First-principles data

DFT (PBE) predicts that Nb2WCN2 (P3m1) has a ΔE_f of -0.78 eV per atom. MACE-MPA-0 (machine-learned potential) gives MoIr intermetallic (P-6m2) a ΔE_f of -0.20 eV per atom.